Simulation summary

| Formula | Space group | System | Method | Remark | Formation energy [eV] |
|---|---|---|---|---|---|
| orthorhombic N<sub>2</sub>H<sub>9</sub>InP<sub>2</sub>O<sub>8</sub> | Fdd2 | neutral H vacancy, 8a position, fractional coordinates 0, 0, 0.72, hydrogen-rich environment | r²SCAN | - | 2.69 |
| Co2MnAl | Fm-3m | neutral Al vacancy, Al-rich | r²SCAN | ends as Co on Al's site beside a vacancy of Co | 2.85 |
| scheelite-type SrZnF<sub>4</sub> | - | neutral Sr vacancy, Sr-rich growth conditions | r²SCAN | - | 14.06 |
| hexagonal Ca<sub>5</sub>As<sub>3</sub> | P6<sub>3</sub>/mcm | neutral As vacancy, As-rich growth conditions | r²SCAN+rVV10 | - | 4.26 |
| tetragonal MgV<sub>2</sub>O<sub>4</sub> | I4<sub>1</sub>/a | neutral vanadium vacancy, V-rich growth conditions | r²SCAN+U | - | 3.98 |
| monoclinic CdZn<sub>2</sub>S<sub>3</sub> | Cc | neutral Cd vacancy, Cd-rich growth conditions | r²SCAN | - | 4.23 |
| B2 C1 Nd1 Rh2 | I4/mmm, No. 139 | neutral boron vacancy, B-rich | r²SCAN | - | 1.03 |
| trigonal W<sub>2</sub>C | P-31m | neutral C vacancy, under C-rich growth conditions, lattice site 2d (1/3, 2/3, 0.5) | r²SCAN | - | 0.05 |